Simulation summary

[r²SCAN] trigonal Li2ZrN2 in P-3m1, (10-11) face, 5.0 Å film: ionization energy = 2.81 eV
[GGA-PBEsol] PtS2, sheet: ionization energy = 6.33 eV